Computed values

| compound | symmetry | theory | density [g/cc] | formation energy ΔEcp relative to the most competing phases [meV atom⁻¹] | N(EF) [per eV per atom] |
|---|---|---|---|---|---|
| Co4Sn5 | C2/m | r2SCAN | 6.21 | 63 | 0.35 |